{"compound": "3R-MoS2", "system": "Mo-site Ni, Δμi = 0 for all elements, relative to the elemental phases", "method": "rev-vdW-DF2 with HSE06 band edges", "remark": "not checked against measurements", "formation energy with the Fermi level at midgap [eV]": 4.41, "most stable charge state with the Fermi level at midgap [e]": -1}